Sr<sub>2</sub>PdAuN in P4/mmm, tetragonal
functional: PBEsol
electronic DOS in a window of about ±0.2 eV centered on the Fermi energy: 0.281 states/eV per atom
Hill-averaged shear modulus G<sub>H</sub>: 35.34 GPa
Young's modulus (Voigt–Reuss–Hill average): 90.37 GPa
elastic constant C<sub>11</sub>: 113.4 GPa
elastic constant C<sub>12</sub>: 25.71 GPa
elastic constant C<sub>13</sub>: 38.49 GPa

ZnO in P6<sub>3</sub>mc, hexagonal
functional: rigid-ion Morse (force field)
remark: without LO-TO splitting
ω<sub>max</sub>(Γ): 678 cm-1

Sr2Cr3As2O2 in I-4m2, at 4 GPa
functional: r²SCAN+rVV10
magnetization M: 0.34 Bohr magnetons per atom

Zr<sub>3</sub>N<sub>2</sub> in R-3m, rhombohedral, -1.2% uniaxial deformation along [1-100]
functional: LDA
calculated band-gap energy: 0.00 eV

MoV2C2 in R-3m
functional: HSE06
electronic DOS in a window of about ±0.2 eV centered on the Fermi energy: 0.536 states/eV per atom

TiMoSe<sub>4</sub> in P-6m2, hexagonal
functional: BEEF-vdW
cell volume per atom: 23.3 Å³ per atom

Mo6CuAl in Pm-3
functional: PBEsol
remark: doubtful
electronic DOS in a window of about ±0.2 eV centered on the Fermi energy: 0.610 states/eV per atom

Ti<sub>2</sub>CoIr<sub>2</sub>CuGa<sub>2</sub> in P-4m2, tetragonal
functional: PBEsol
elastic constant C<sub>13</sub>: 193.8 GPa
elastic constant C<sub>33</sub>: 235.4 GPa
elastic constant C<sub>44</sub>: 108.1 GPa
maximum local spin moment: 1.072 μB
Poisson's ratio (Hill): 0.371
polycrystalline longitudinal sound velocity: 5.021 km s⁻¹